{"compound": "hydrogen interstitial close to the amorphous ZrO2/amorphous Al2O3 interface", "system": "distance to interface 1 = 2.7 Å, in a-Al2O3, CN(O) = 1 at q = +1, CN(Al) = 1 at q = -1", "method": "DFT-HSE06", "remark": "one site in one model", "integrated spin density in charge state -1 [μ_B]": 0.00, "H–Al bond length, the shortest bond of the H atom, in charge state -1 [angstrom]": 1.635, "net atomic charge on the H atom from IAO population analysis, charge state -1 [e]": -0.28}
{"compound": "interstitial H near the SiO2/Si0.75Ge0.25(001) interface, with Si0.75Ge0.25 strained to match Si", "system": "distance to interface 2 = 1.9 Å, in a-SiO2, CN(O) = 1 at q = +1, CN(Si) = 1 at q = -1", "method": "DFT-HSE06", "remark": "one site in one model; its depth differs with its charge", "integrated spin density in charge state -1 [μ_B]": 0.00, "H–Si bond length, the shortest bond of the H atom, in charge state -1 [angstrom]": 1.526, "net atomic charge on the H atom from IAO population analysis, charge state -1 [e]": -0.26}
{"compound": "substrate-free 1L 2H-MoTe2 containing an intralayer H interstitial", "method": "DFT-HSE06", "remark": "the spin is unsure; may be a broken-symmetry spin state; such sites, shapes and spins missed their lab check", "overall spin moment when the charge is -1 [μ_B]": 2}
{"compound": "one additional Ru atom in an amorphous SiOₓ network with x = 1.5", "system": "charge state +1, ground-state site in each structural model, averaged over models", "method": "DFT-r2SCAN", "remark": "the glass is a bond-switching model", "total spin moment of the cell [μ_B]": 1}
{"compound": "N adatom on a freestanding 2H-WS2 monolayer", "method": "DFT-HSE06", "remark": "the same atoms are lower as another defect; such sites, shapes and spins missed their lab check", "overall spin moment when the charge is +1 [μ_B]": 0.0, "distance from N to the nearest S atom, charge state q = +1 [angstrom]": 1.58, "atomic charge of N by Bader partitioning, total charge +1 [e]": -1.40, "overall spin moment when the charge is 0 [μ_B]": 1, "distance from N to the nearest S atom, charge state q = 0 [angstrom]": 1.54, "vertical distance of N above the outermost atomic plane, charge 0 [angstrom]": 1.49}
{"compound": "missing N atom near the interface of an Al2O3 film on GaN(0001)", "system": "6.1-Å depth in GaN relative to interface 2, (000-1) (N-polar) GaN face adjoining Al2O3, bonded to 4 Ga atoms", "method": "DFT-HSE06", "remark": "one site in one model", "integrated spin density in charge state -1 [μ_B]": 0.00, "minimum Ga–Ga distance across the vacancy (q = -1) [angstrom]": 2.64}
{"compound": "an N vacancy near the interface of Al2O3 on Al0.25Ga0.75N(0001)", "system": "4.0 Å into the Al0.25Ga0.75N from interface 1, the Ga face, (0001), of Al0.25Ga0.75N against Al2O3, at a site bonded to 2 Al + 2 Ga", "method": "DFT-HSE06", "remark": "one site in one model", "integrated spin density in charge state 0 [μ_B]": 1, "shortest interatomic distance across the vacant site, Al-Ga, for charge state q = 0 [angstrom]": 2.99, "largest Hirshfeld-projected spin on any one atom, an Ga atom, charge state 0 [μ_B]": 0.21}
{"compound": "Si vacancy near the interface of SiO2 on 4H-SiC(11-20)", "system": "5.3 Å past interface 2 into 4H-SiC, position bonded to 4 carbon atoms", "method": "DFT-HSE06", "remark": "one site in one model", "integrated spin density in charge state -1 [μ_B]": 3, "minimum C–C distance across the vacancy (q = -1) [angstrom]": 3.31, "largest Hirshfeld-projected spin on any one atom, an C atom, charge state -1 [μ_B]": 0.50}
{"compound": "V_O–H complex near the a-Al2O3/a-In3GaZn2O8 interface", "system": "depth in a-In3GaZn2O8 = 1.3 Å, relative to interface 1", "method": "DFT-HSE06", "remark": "one site in one model; the passivant doesn't stay bonded at the defect", "integrated spin density in charge state +2 [μ_B]": 1, "H–O bond length, the shortest bond of the H atom, in charge state +2 [angstrom]": 0.984, "net atomic charge on the H atom from IAO population analysis, charge state +2 [e]": 0.37, "largest Hirshfeld-projected spin on any one atom, an Ga atom, charge state +2 [μ_B]": 0.36}
{"compound": "near-interface N_O plus H in an a-HfO2/a-InGaZn4O7 stack", "system": "depth in a-InGaZn4O7 = 2.7 Å, relative to interface 1", "method": "DFT-HSE06", "remark": "one site in one model; the passivant doesn't stay bonded at the defect; its depth differs with its charge", "integrated spin density in charge state +2 [μ_B]": 0.00}
{"compound": "V_Ga–H complex near the a-HfO2/a-InGa3Zn2O8 interface", "system": "depth in a-InGa3Zn2O8 = 3.0 Å, relative to interface 1", "method": "DFT-HSE06", "remark": "one site in one model; the passivant doesn't stay bonded at the defect; its depth differs with its charge", "integrated spin density in charge state +1 [μ_B]": 1, "H–O bond length, the shortest bond of the H atom, in charge state +1 [angstrom]": 0.967, "net atomic charge on the H atom from IAO population analysis, charge state +1 [e]": 0.38, "largest Hirshfeld-projected spin on any one atom, an O atom, charge state +1 [μ_B]": 0.48}
{"compound": "substitutional defect Mo_S in an unsupported 2H-MoS2 sheet one monolayer thick", "method": "DFT-HSE06", "remark": "such sites, shapes and spins missed their lab check", "overall spin moment when the charge is +1 [μ_B]": 1, "overall spin moment when the charge is 0 [μ_B]": 2, "overall spin moment when the charge is -1 [μ_B]": 3}